Calculated properties

1. gaseous GeF4(NH3), name: amminetetrafluorogermanium: ωB97M-V without VV10//ωB97X-D3(BJ) (remark: not checked against measurements) static electronic polarizability (α_xx + α_yy + α_zz)/3 5.96 Å^3
2. gaseous SnCl3(NMe2), name: trichloro(dimethylamido)tin: ωB97M-V without VV10//ωB97X-D3(BJ) (remark: not checked against measurements) static electronic polarizability (α_xx + α_yy + α_zz)/3 16.8 Å^3
3. gaseous Ru(O2CH)3, name: tris(formato)ruthenium: ωB97M-V without VV10//ωB97X-D3(BJ) (remark: not checked against measurements) static electronic polarizability (α_xx + α_yy + α_zz)/3 12.8 Å^3
4. gaseous MnCl(CO)5, name: pentacarbonylchloromanganese: ωB97M-V without VV10//ωB97X-D3(BJ) (remark: not checked against measurements) static electronic polarizability (α_xx + α_yy + α_zz)/3 17.0 Å^3
5. gaseous ZnMe(O2CH), name: (formato)(methyl)zinc: ωB97M-V without VV10//ωB97X-D3(BJ) (remark: not checked against measurements) static electronic polarizability (α_xx + α_yy + α_zz)/3 8.04 Å^3
6. gaseous Cu(OH)2, name: dihydroxocopper: ωB97M-V without VV10//ωB97X-D3(BJ) (remark: not checked against measurements) static electronic polarizability (α_xx + α_yy + α_zz)/3 6.39 Å^3
7. gaseous Ir(C2H4)(CO), name: carbonyl(ethylene)iridium: ωB97M-V without VV10//ωB97X-D3(BJ) (remark: not checked against measurements) static electronic polarizability (α_xx + α_yy + α_zz)/3 12.6 Å^3
8. gaseous WF3Cl2, name: dichlorotrifluorotungsten: ωB97M-V without VV10//ωB97X-D3(BJ) (remark: not checked against measurements) static electronic polarizability (α_xx + α_yy + α_zz)/3 10.6 Å^3
9. gaseous GeH2(iBu), name: dihydrido(isobutyl)germanium: ωB97M-V without VV10//ωB97X-D3(BJ) (remark: not checked against measurements) static electronic polarizability (α_xx + α_yy + α_zz)/3 13.0 Å^3
10. gaseous ZrCpMe, name: (cyclopentadienyl)(methyl)zirconium: ωB97M-V without VV10//ωB97X-D3(BJ) (remark: not checked against measurements) static electronic polarizability (α_xx + α_yy + α_zz)/3 19.9 Å^3
11. gaseous CuH(hfac), name: (hexafluoroacetylacetonato)hydridocopper: ωB97M-V without VV10//ωB97X-D3(BJ) (remark: not checked against measurements) static electronic polarizability (α_xx + α_yy + α_zz)/3 15.3 Å^3
12. gaseous GaCl2(OSiMe3), name: dichloro(trimethylsiloxo)gallium: ωB97M-V without VV10//ωB97X-D3(BJ) (remark: not checked against measurements) static electronic polarizability (α_xx + α_yy + α_zz)/3 17.5 Å^3
13. gaseous Si(NMe2)2(NEtMe), name: bis(dimethylamido)(ethylmethylamido)silicon: ωB97M-V without VV10//ωB97X-D3(BJ) (remark: not checked against measurements) static electronic polarizability (α_xx + α_yy + α_zz)/3 22.0 Å^3
14. gaseous ClF3, name: chlorine trifluoride: ωB97M-V without VV10//ωB97X-D3(BJ) (remark: not checked against measurements) static electronic polarizability (α_xx + α_yy + α_zz)/3 4.06 Å^3
15. gaseous GeCp(OH), name: (cyclopentadienyl)(hydroxo)germanium: ωB97M-V without VV10//ωB97X-D3(BJ) (remark: not checked against measurements) static electronic polarizability (α_xx + α_yy + α_zz)/3 13.9 Å^3
16. gaseous Co(CO)2(NO)(OH2), name: aquadicarbonyl(nitrosyl)cobalt: ωB97M-V without VV10//ωB97X-D3(BJ) (remark: not checked against measurements; spin-contaminated) static electronic polarizability (α_xx + α_yy + α_zz)/3 12.7 Å^3